Simulation summary

We ran HSE06 on an N vacancy near the interface of Si3N4 on Si(001) (4.3 Å into the amorphous Si3N4 from interface 2, at a site bonded to 3 Si) (remark: one site in one model) and found that its net spin moment of the cell at charge -1 is 0.00 μ_B and its minimum silicon–silicon separation across the vacancy in the -1 charge state is 2.47 Å. We ran HSE06 on an O vacancy near the interface of a Hf0.5Zr0.5O2 and SiO2 bilayer on Si(001), Hf0.5Zr0.5O2 outermost (0.1 Å into the amorphous Hf0.5Zr0.5O2 from interface 3, the second interface of SiO2 with Hf0.5Zr0.5O2, at a site bonded to 1 Si + 1 Zr) (remark: one site in one model) and found that its net spin moment of the cell at charge 0 is 0.00 μ_B and its smallest Si-Zr spacing across the vacancy for defect charge 0 is 3.26 Å. When a Si vacancy near the interface of SiO2 on Si(001) under 1.5% biaxial tension (2.1 Å into the Si from interface 1, at a site bonded to 4 Si) is calculated with HSE06 (remark: one site in one model; the defect moves or rebonds away from this site), the net spin moment of the cell at charge +2 is 0.00 μ_B and the minimum silicon–silicon separation across the vacancy in the +2 charge state is 2.40 Å. We ran HSE06 on platinum ad-atom on a single freestanding sheet of 2H-phase WSe2 (remark: such sites, shapes and spins missed their lab check) and found that its total spin magnetization for charge state +1 is 1 μ_B, its nearest-neighbor Pt–Se distance in charge state +1 is 2.40 Å, its Pt height above the top atomic layer in charge state +1 is 1.25 Å, its Bader net charge on platinum in charge state +1 is -0.07 e, its total spin magnetization for charge state 0 is 0.0 μ_B and its nearest-neighbor Pt–Se distance in charge state 0 is 2.40 Å. When H interstitial near the amorphous Al2O3/amorphous InGa3Zn2O8 interface (5.7 Å into the amorphous Al2O3 from interface 2, bonded to 1 O at charge +1, bonded to 2 Al at charge -1) is calculated with HSE06 (remark: one site in one model), the net spin moment of the cell at charge +1 is 0.00 μ_B, the H–O bond length, the shortest bond of the H atom, in charge state +1 is 0.969 Å and the IAO charge of the H atom, charge state +1 is 0.40 e. We ran HSE06 on an O vacancy with added N near the interface of amorphous SiO2 on amorphous InGaZnO4 (model 2) (0.4 Å into the amorphous SiO2 from interface 1) (remark: one site in one model) and found that its net spin moment of the cell at charge 0 is 1 μ_B, its N–Si bond length, the shortest bond of the N atom, in charge state 0 is 1.75 Å, its IAO charge of the N atom, charge state 0 is -0.70 e and its Hirshfeld spin on the main spin-bearing atom, N, q = 0 is 0.78 μ_B. We ran HSE06 on the H interstitial at Si3N4/polar GaN interfaces (0.2 Å into the amorphous Si3N4 from interface 2, the N face, (000-1), of GaN against Si3N4, bonded to 1 N at charge +1, bonded to 1 N at charge -1) (remark: one site in one model) and found that its net spin moment of the cell at charge +1 is 0.00 μ_B, its H–N bond length, the shortest bond of the H atom, in charge state +1 is 1.02 Å and its IAO charge of the H atom, charge state +1 is 0.31 e. We ran HSE06 on interstitial H near the interface of SiO2 on the polar faces of GaN (2.2 Å into the GaN from interface 2, the N face, (000-1), of GaN against SiO2, bonded to 1 N at charge +1, bonded to 3 Ga at charge -1) (remark: one site in one model) and found that its net spin moment of the cell at charge -1 is 0.00 μ_B, its H–Ga bond length, the shortest bond of the H atom, in charge state -1 is 1.744 Å and its IAO charge of the H atom, charge state -1 is -0.23 e. When an O vacancy with added N near the interface of amorphous Al2O3 on bixbyite In2O3(001) (4.7 Å into the bixbyite In2O3 from interface 1) is calculated with HSE06 (remark: one site in one model), the net spin moment of the cell at charge +1 is 0.00 μ_B, the N–O bond length, the shortest bond of the N atom, in charge state +1 is 1.556 Å and the IAO charge of the N atom, charge state +1 is -0.59 e. We ran HSE06 on an O vacancy with added N near the interface of HfO2 on Si(001) (0.3 Å into the amorphous HfO2 from interface 1, the upper (001) face of Si against HfO2) (remark: one site in one model) and found that its net spin moment of the cell at charge -1 is 0.00 μ_B, its N–Si bond length, the shortest bond of the N atom, in charge state -1 is 1.705 Å and its IAO charge of the N atom, charge state -1 is -1.09 e. We ran HSE06 on Cl_S in a penta-PdS2 single layer without substrate (remark: such sites, shapes and spins missed their lab check) and found that its total spin magnetization for charge state +1 is 0.0 μ_B, its nearest-neighbor Cl–S distance in charge state +1 is 2.12 Å, its Bader net charge on chlorine in charge state +1 is -0.24 e, its total spin magnetization for charge state 0 is 1 μ_B, its nearest-neighbor Cl–Pd distance in charge state 0 is 2.37 Å and its Bader net charge on chlorine in charge state 0 is -0.43 e. When Hf_Mo–H_ad defect pair in a free-standing trigonal-prismatic (2H) MoS2 monolayer is calculated with HSE06 (remark: the same atoms are lower as another defect; the spin is unsure; such sites, shapes and spins missed their lab check), the total spin magnetization for charge state +1 is 2 μ_B. When interstitial H near the interface of HfO2/SiO2 on Si(001) (1.6 Å into the amorphous SiO2 from interface 1, the upper (001) face of Si against SiO2, bonded to 1 Si at charge +1, bonded to 1 Si at charge -1) is calculated with HSE06 (remark: one site in one model), the net spin moment of the cell at charge -1 is 0.00 μ_B, the H–Si bond length, the shortest bond of the H atom, in charge state -1 is 1.464 Å and the IAO charge of the H atom, charge state -1 is -0.18 e. We ran HSE06 on missing O atom near the interface of amorphous ZrO2 with amorphous SiO2 (0.3 Å into the amorphous ZrO2 from interface 1, at a site bonded to 1 Si + 1 Zr) (remark: one site in one model) and found that its net spin moment of the cell at charge +2 is 0.00 μ_B and its smallest Si-Zr spacing across the vacancy for defect charge +2 is 3.57 Å. When missing O atom near the interface of amorphous Al2O3 with amorphous InGaZnO4 (0.4 Å into the amorphous Al2O3 from interface 2, at a site bonded to 2 Al + 2 In) is calculated with HSE06 (remark: one site in one model), the net spin moment of the cell at charge +1 is 1 μ_B, the smallest Al-In spacing across the vacancy for defect charge +1 is 3.34 Å and the Hirshfeld spin on the main spin-bearing atom, In, q = +1 is 0.29 μ_B. When a Si dangling bond (backed by three Si, a centre of the Pb family) with added S near the interface of Si4O5N2 on Si(001) (0.9 Å into the Si from interface 1) is calculated with HSE06 (remark: one site in one model; the passivant also bonds to other atoms), the net spin moment of the cell at charge +1 is 0.00 μ_B, the S–Si bond length, the shortest bond of the S atom, in charge state +1 is 2.201 Å and the IAO charge of the S atom, charge state +1 is -0.30 e. When aluminum ad-atom on a single freestanding sheet of 2H-phase MoTe2 is calculated with HSE06 (remark: the spin is unsure; may be a broken-symmetry spin state; such sites, shapes and spins missed their lab check), the total spin magnetization for charge state -1 is 0.0 μ_B. When V_O near the SiO2/4H-SiC interface, polar (0001) and (000-1) faces (2.5 Å into the amorphous SiO2 from interface 2, the C face, (000-1), of 4H-SiC against SiO2, at a site bonded to 2 Si) is calculated with HSE06 (remark: one site in one model), the net spin moment of the cell at charge -2 is 0.00 μ_B and the minimum silicon–silicon separation across the vacancy in the -2 charge state is 2.69 Å. When an O vacancy near the interface of the (001) face of monoclinic HfO2 on amorphous SiO2 (2.5 Å into the monoclinic HfO2 from interface 1, at a site bonded to 4 Hf) is calculated with HSE06 (remark: one site in one model), the net spin moment of the cell at charge +1 is 1 μ_B, the minimum hafnium–hafnium separation across the vacancy in the +1 charge state is 3.46 Å and the Hirshfeld spin on the main spin-bearing atom, Hf, q = +1 is 0.32 μ_B. When C at the S site of monolayer SnS in its puckered, phosphorene-type phase (free-standing) is calculated with HSE06 (remark: such sites, shapes and spins missed their lab check), the total spin magnetization for charge state +2 is 0.0 μ_B, the nearest-neighbor C–S distance in charge state +2 is 1.83 Å, the Bader net charge on carbon in charge state +2 is -0.81 e, the total spin magnetization for charge state +1 is 1 μ_B, the nearest-neighbor C–S distance in charge state +1 is 1.77 Å and the Bader net charge on carbon in charge state +1 is -1.08 e. When an N dangling bond (backed by two Ga and one Al) with O in place of the N near the interface of SiO2 on the polar faces of Al0.25Ga0.75N (1.1 Å into the Al0.25Ga0.75N from interface 2, the N face, (000-1), of Al0.25Ga0.75N against SiO2) is calculated with HSE06 (remark: one site in one model), the net spin moment of the cell at charge 0 is 0.00 μ_B, the O–Al bond length, the shortest bond of the O atom, in charge state 0 is 1.8 Å and the IAO charge of the O atom, charge state 0 is -0.78 e. When oxygen vacancy with incorporated hydrogen near the interface between amorphous Al2O3 and the amorphous In3GaZn2O8 beneath it (1.3 Å into the amorphous In3GaZn2O8 from interface 1) is calculated with HSE06 (remark: one site in one model; the passivant doesn't stay bonded at the defect), the net spin moment of the cell at charge +1 is 0.00 μ_B, the H–O bond length, the shortest bond of the H atom, in charge state +1 is 0.996 Å and the IAO charge of the H atom, charge state +1 is 0.37 e. We ran HSE06 on oxygen vacancy with incorporated nitrogen near the interface between amorphous HfO2 and the amorphous InGaZn4O7 beneath it (0.6 Å into the amorphous InGaZn4O7 from interface 1) (remark: one site in one model) and found that its net spin moment of the cell at charge 0 is 1 μ_B, its N–Ga bond length, the shortest bond of the N atom, in charge state 0 is 1.9 Å, its IAO charge of the N atom, charge state 0 is -0.84 e and its Hirshfeld spin on the main spin-bearing atom, N, q = 0 is 0.78 μ_B. When an O vacancy with added H near the interface of amorphous HfO2 on amorphous In3GaZn2O8 (6.4 Å into the amorphous In3GaZn2O8 from interface 1) is calculated with HSE06 (remark: one site in one model; the passivant doesn't stay bonded at the defect), the net spin moment of the cell at charge +1 is 0.00 μ_B, the H–O bond length, the shortest bond of the H atom, in charge state +1 is 0.976 Å and the IAO charge of the H atom, charge state +1 is 0.36 e. When a near-interface V_N in a pseudomorphic Al0.25Ga0.75N/GaN(0001) heterostructure (1.0 Å into the Al0.25Ga0.75N from interface 1, the Ga face, (0001), of GaN against Al0.25Ga0.75N, at a site bonded to 4 Ga) is calculated with HSE06 (remark: one site in one model), the net spin moment of the cell at charge -1 is 0.00 μ_B and the minimum gallium–gallium separation across the vacancy in the -1 charge state is 2.66 Å. We ran HSE06 on an N vacancy near the Si3N4/polar-Al0.25Ga0.75N interfaces (4.0 Å into the amorphous Si3N4 from interface 2, the N face, (000-1), of Al0.25Ga0.75N against Si3N4, at a site bonded to 3 Si) (remark: one site in one model) and found that its net spin moment of the cell at charge +2 is 1 μ_B, its minimum silicon–silicon separation across the vacancy in the +2 charge state is 3.03 Å and its Hirshfeld spin on the main spin-bearing atom, Si, q = +2 is 0.48 μ_B. When oxygen vacancy with incorporated nitrogen near the interface between amorphous Al2O3 and the amorphous InGaZn4O7 beneath it (0.2 Å into the amorphous InGaZn4O7 from interface 2) is calculated with HSE06 (remark: one site in one model), the net spin moment of the cell at charge +1 is 0.00 μ_B, the N–O bond length, the shortest bond of the N atom, in charge state +1 is 1.561 Å and the IAO charge of the N atom, charge state +1 is -0.77 e. We ran HSE06 on missing O atom near the interface of amorphous HfO2 with amorphous InGaZnO4 (4.3 Å into the amorphous HfO2 from interface 1, at a site bonded to 3 Hf) (remark: one site in one model) and found that its net spin moment of the cell at charge +2 is 0.00 μ_B and its minimum hafnium–hafnium separation across the vacancy in the +2 charge state is 3.59 Å. When interstitial Zr inside the layer in free-standing monolayer 1T-ZrS2 is calculated with HSE06 (remark: the same atoms are lower as another defect; such sites, shapes and spins missed their lab check), the total spin magnetization for charge state +2 is 0.0 μ_B, the total spin magnetization for charge state +1 is 1 μ_B and the total spin magnetization for charge state 0 is 0.0 μ_B. We ran HSE06 on oxygen vacancy near the interface of germanium (001) with GeO2 (3.5 Å into the amorphous GeO2 from interface 2, at a site bonded to 2 Ge) (remark: one site in one model) and found that its net spin moment of the cell at charge +2 is 0.00 μ_B and its minimum germanium–germanium separation across the vacancy in the +2 charge state is 6.30 Å. When free-standing BiOCl monolayer with N at the O site is calculated with HSE06 (remark: such sites, shapes and spins missed their lab check), the total spin magnetization for charge state 0 is 1 μ_B, the nearest-neighbor N–Bi distance in charge state 0 is 2.26 Å, the Bader net charge on nitrogen in charge state 0 is -1.15 e, the total spin magnetization for charge state -1 is 0.0 μ_B, the nearest-neighbor N–Bi distance in charge state -1 is 2.23 Å and the Bader net charge on nitrogen in charge state -1 is -1.49 e. We ran HSE06 on V_O near the orthorhombic Hf0.5Zr0.5O2(100)/amorphous SiO2 interface (0.7 Å into the amorphous SiO2 from interface 2, at a site bonded to 1 Hf + 1 Si) (remark: one site in one model) and found that its net spin moment of the cell at charge 0 is 0.00 μ_B and its smallest Si-Hf spacing across the vacancy for defect charge 0 is 5.29 Å.